Formula  Space group  Case  Theory  Remark  Result  measured
CoSn2I6  C2/m  on the lattice of CoPb2I6  rVV10  without LO-TO splitting  maximum zone-center phonon frequency (no LO-TO splitting) 145 cm-1  -
MgCd$_3$Se$_2$Te$_2$  Cmm2, No. 35  -  TPSSh  -  calculated minimum direct band gap 1.639 eV  -
B$_2$PAs  P$\bar{4}$m2, No. 115  -2.4% uniaxial strain along [100]  DFT-PBEsol  -  volume 12.3 Å³/atom  -
In2Al2NSb3  P3m1  -  PET-MAD-S 1.6 (machine-learned potential)  -  Voigt–Reuss–Hill shear modulus 21.37 GPa; VRH Young's modulus 56.81 GPa; c$_{11}$ 79.12 GPa; c$_{12}$ 44.73 GPa; c$_{13}$ 35.11 GPa; c$_{33}$ 114.4 GPa  -
Fe2CoGa  F-43m  -  DFT (LDA)  -  N(E) within ~0.2 eV of E$_F$ 0.878 states/eV per atom; average electron speed at the Fermi level 2.904 10⁵ m/s; spin polarization ratio near the Fermi energy -43.04 %; maximum atom-resolved spin moment 2.664 μB  -
ScGeTe$_3$  P$\bar{3}$1m, No. 162  on the lattice of ScSiTe3  HSE06+D3(BJ)  -  calculated band gap E$_g$ 0.64 eV  -
In$_4$HgSeTe$_2$  P2/m, No. 10  at 4 GPa  HSEsol  -  calculated band gap E$_g$ 0.00 eV  -
CSi$_7$  Pmm2, No. 25  -  DFT-PBEsol  -  volume 17.1 Å³/atom  -
Ga3AlSb2As2  Fmm2  -  PET-OMat-S (machine-learned potential)  -  lowest optical phonon frequency at Γ (imaginary shown as negative) 67.96 cm-1  -
BaRaPdO$_3$  C2/c, No. 15  -  DFT-PBEsol  doubtful: the cell and its end members may not have kept one structure  alloy formation enthalpy from the Immm parent compounds Ra$_2$PdO$_3$ and Ba$_2$PdO$_3$ 5.367 meV/atom  -
Zr$_4$RuCu  Cmmm, No. 65  -  DFT-HSE06  -  θ$_D$ from the mean sound velocity 349.1 K  -
ordered GaAs$_{0.8}$Sb$_{0.2}$  R3m, No. 160  -  PET-OMAD-S (machine-learned potential)  -  bulk modulus B$_0$ 58 GPa  -
Y$_5$Pb$_2$O$_{12}$  C2/m, No. 12  -  DFT-PBEsol  without LO-TO splitting  maximum zone-center phonon frequency (no LO-TO splitting) 632 cm-1  -
InGaTe2  R-3m  -  DFT-r2SCAN  -  phonon-induced electrical resistivity parallel to the basal plane at room temperature 26.85 uOhm cm; c-axis resistivity due to electron-phonon scattering at room temperature 28.23 uOhm cm; electron-phonon coupling strength λ 0.765; electronic mean free path ℓ at room temperature 5.081 nm  -
K$_2$HgPbO$_4$  P2/m, No. 10  -  EV93  doubtful  ⟨ε$_∞$⟩ 4.571; orientationally averaged refractive index in the long-wavelength limit 2.138  -
Pb$_3$SnS$_4$  Amm2, No. 38  -0.8% biaxial strain in the (001) plane  optB86b-vdW  -  volume 24.9 Å³/atom  -
MgSc$_2$Ru  P4/mmm, No. 123  -  DFT-HSE06  -  calculated band gap E$_g$ 0.00 eV  -
RbKPdH$_2$  I4mm, No. 107  -  DFT-PBEsol  -  hole effective mass (harmonic mean over directions) 1.402 m0; Voigt–Reuss–Hill shear modulus 9.26 GPa; VRH Young's modulus 23.69 GPa; c$_{11}$ 31.81 GPa; c$_{12}$ 14.87 GPa  -
A15 Nb$_3$Rh  -  +2% biaxial strain in the (111) plane  MS1  -  calculated band gap E$_g$ 0.00 eV  unstrained Nb3Rh (A15, Pm-3n): band gap 0 eV (a metal, no gap)
Ra$_2$LuBiO$_6$  Fm$\bar{3}$m, No. 225  -  DFT-PBEsol  -  θ$_D$ from the mean sound velocity 373.9 K  -
GaAl3BAs5  R3m  -  PET-OMat-S (machine-learned potential)  without LO-TO splitting  maximum zone-center phonon frequency (no LO-TO splitting) 619 cm-1  -
diruthenium trisilicide (Ru$_2$Si$_3$)  I4/mmm, No. 139  -  DFT-PBEsol  -  N(E) within ~0.2 eV of E$_F$ 0.767 states/eV per atom; spin polarization ratio near the Fermi energy -14.41 %; maximum atom-resolved spin moment 0.286 μB  -
Dy4Pt4BiSb3  P-43m  -  DFT-PBEsol  -  formation energy from the elements -1.10 eV atom⁻¹  -
InAlO$_3$  R3c, No. 161  -  DFT-PBEsol  -  calculated band gap E$_g$ 2.43 eV  -